## aqueous ligand substitution [MoO$_2$(C$_2$HO$_4$)$_2$(H$_2$O)] + C$_2$H$_2$O$_4$ → [MoO$_2$(C$_2$HO$_4$)$_2$(C$_2$H$_2$O$_4$)] + H$_2$O, ligand, in any protonation state: oxalate
LC-ωPBE-D3(BJ)/SMD//B3LYP-D4 with no outer waters results
remark: not checked against measurements, and ωB97M-V/SMD's mean absolute error on binding constants is 9.3 log units
log K$_{eq}$ at 25 °C: -3.8

## [WO$_4$]²⁻(aq) + C$_2$H$_6$O$_2$(aq) ⇌ [WO$_3$(C$_2$H$_4$O$_2$)(H$_2$O)]²⁻(aq), ligand, in any protonation state: ethylene glycol
ωB97M-V/SMD//B3LYP-D4 with 12 explicit outer waters plus a DLPNO-CCSD(T) correction found without them results
remark: not checked against measurements, and ωB97M-V/SMD's mean absolute error on binding constants is 2.5 log units
log K$_{eq}$ at 25 °C: -1.7

## the aqueous equilibrium [TiO(OH)4]²⁻ + C6H6O3 ⇌ [TiO(C6H5O3)(OH)3]²⁻ + H2O, ligand, in any protonation state: maltolate
ωB97M-V/C-PCM//B3LYP-D4 with no outer waters results
remark: not checked against measurements, and ωB97M-V/SMD's mean absolute error on binding constants is 9.3 log units
log K$_{eq}$ at 25 °C: 4.9

## reaction [TaO(OH)$_4$(H$_2$O)]⁻(aq) + C$_6$H$_5$NO$_2$(aq) ⇌ [TaO(C$_6$H$_4$NO$_2$)(OH)$_3$]⁻(aq) + 2 H$_2$O, ligand, in any protonation state: picolinate
ωB97M-V/SMD//B3LYP-D4 with 12 explicit outer waters plus a DLPNO-CCSD(T) correction found without them results
remark: not checked against measurements, and ωB97M-V/SMD's mean absolute error on binding constants is 2.5 log units
log K$_{eq}$ at 25 °C: 7.5

## reaction [VO$_2$(OH)$_2$]⁻(aq) + C$_6$H$_6$O$_2$(aq) ⇌ [VO(C$_6$H$_4$O$_2$)(OH)$_2$(H$_2$O)]⁻(aq), ligand, in any protonation state: catecholate
ωB97M-V/C-PCM//B3LYP-D4 with no outer waters results
remark: not checked against measurements, and ωB97M-V/SMD's mean absolute error on binding constants is 9.3 log units
log K$_{eq}$ at 25 °C: -2.6

## reaction of [TiO(H$_2$O)$_5$]²⁺ with C$_2$H$_6$O$_2$ in water to give [TiO(C$_2$H$_6$O$_2$)(H$_2$O)$_3$]²⁺ and 2 H$_2$O, ligand, in any protonation state: ethylene glycol
r2SCAN-D4/SMD//B3LYP-D4 with 12 explicit outer waters results
remark: not checked against measurements, and ωB97M-V/SMD's mean absolute error on binding constants is 2.5 log units
log K$_{eq}$ at 25 °C: 2.2

## the aqueous equilibrium [Pt(OH)4(H2O)2] + C2H4O2 ⇌ [Pt(C2H3O2)(OH)3(H2O)2] + H2O, ligand, in any protonation state: acetate
PBE0-D3(BJ)/SMD//B3LYP-D4 with no outer waters results
remark: not checked against measurements, and ωB97M-V/SMD's mean absolute error on binding constants is 9.3 log units
log K$_{eq}$ at 25 °C: 7.1

## the aqueous equilibrium [WO2(C2H3O2)(OH)2(H2O)]⁻ + C2H4O2 ⇌ [WO2(C2H3O2)2(OH)(H2O)]⁻ + H2O, ligand, in any protonation state: acetate
PBE0-D3(BJ)/SMD//B3LYP-D4 with 12 explicit outer waters results
remark: not checked against measurements, and ωB97M-V/SMD's mean absolute error on binding constants is 2.5 log units
log K$_{eq}$ at 25 °C: 0.7

## aqueous equilibrium [MoO(OH)3(H2O)] + HSO4⁻ + H⁺ ⇌ [MoO(SO4)(OH)(H2O)3], ligand, in any protonation state: sulfate
r2SCAN-D4/SMD//B3LYP-D4 with no outer waters and a literature proton hydration energy results
remark: not checked against measurements, and ωB97M-V/SMD's mean absolute error on binding constants is 9.3 log units
log K$_{eq}$ at 25 °C: 0.8

## reaction [Hf(OH)$_4$(H$_2$O)$_2$] + C$_3$H$_7$NO$_3$ ⇌ [Hf(C$_3$H$_6$NO$_3$)(OH)$_3$(H$_2$O)] + 2 H$_2$O in aqueous solution, ligand, in any protonation state: L-serinate
ωB97M-V/SMD//B3LYP-D4 with 12 explicit outer waters results
remark: not checked against measurements, and ωB97M-V/SMD's mean absolute error on binding constants is 2.5 log units
log K$_{eq}$ at 25 °C: 4.9
standard reaction free energy ΔG° at 25 °C: -27.9 kJ/mol

## the aqueous equilibrium [B(H3SiO4)(OH)2] + H4SiO4 ⇌ [B(H3SiO4)2(OH)] + H2O, ligand, in any protonation state: silicate
PBE0-D3(BJ)/SMD//B3LYP-D4 with no outer waters results
remark: not checked against measurements, and ωB97M-V/SMD's mean absolute error on binding constants is 9.3 log units
log K$_{eq}$ at 25 °C: -2.0

## reaction [Ge(OH)$_5$]⁻(aq) + C$_2$H$_5$NO$_2$(aq) ⇌ [Ge(C$_2$H$_3$NO$_2$)(OH)$_3$]⁻(aq) + 2 H$_2$O, ligand, in any protonation state: acetohydroxamate
r2SCAN-D4/SMD//B3LYP-D4 with 12 explicit outer waters results
remark: not checked against measurements, and ωB97M-V/SMD's mean absolute error on binding constants is 2.5 log units
log K$_{eq}$ at 25 °C: 5.4

## the aqueous equilibrium [Hf(OH)6]²⁻ + C6H6O ⇌ [Hf(C6H5O)(OH)5]²⁻ + H2O, ligand, in any protonation state: phenolate
ωB97M-V/SMD//B3LYP-D4 with no outer waters results
remark: not checked against measurements, and ωB97M-V/SMD's mean absolute error on binding constants is 9.3 log units
log K$_{eq}$ at 25 °C: 2.7
standard reaction free energy ΔG° at 25 °C: -15.3 kJ/mol

## aqueous ligand substitution [NbO(C$_2$H$_4$NO$_2$)(OH)$_2$(H$_2$O)] + C$_2$H$_5$NO$_2$ → [NbO(C$_2$H$_4$NO$_2$)(C$_2$H$_5$NO$_2$)(OH)$_2$] + H$_2$O, ligand, in any protonation state: glycinate
ωB97M-V/SMD//B3LYP-D4 with 12 explicit outer waters plus a DLPNO-CCSD(T) correction found without them results
remark: not checked against measurements, and ωB97M-V/SMD's mean absolute error on binding constants is 2.5 log units
log K$_{eq}$ at 25 °C: 2.8

## reaction [Zr(OH)$_4$(H$_2$O)$_2$] + C$_4$H$_7$NO$_4$ ⇌ [Zr(C$_4$H$_5$NO$_4$)(OH)$_2$(H$_2$O)$_2$] + 2 H$_2$O in aqueous solution, ligand, in any protonation state: iminodiacetate
r2SCAN-D4/SMD//B3LYP-D4 with 12 explicit outer waters results
remark: not checked against measurements, and ωB97M-V/SMD's mean absolute error on binding constants is 2.5 log units
log K$_{eq}$ at 25 °C: 9.1

## aqueous ligand substitution [As(H$_3$SiO$_4$)(OH)$_2$] + H$_4$SiO$_4$ → [As(H$_3$SiO$_4$)$_2$(OH)] + H$_2$O, ligand, in any protonation state: silicate
DLPNO-CCSD(T)/CBS//B3LYP-D4 plus ωB97M-V/SMD solvation with no outer waters results
remark: not checked against measurements, and ωB97M-V/SMD's mean absolute error on binding constants is 9.3 log units
log K$_{eq}$ at 25 °C: -1.1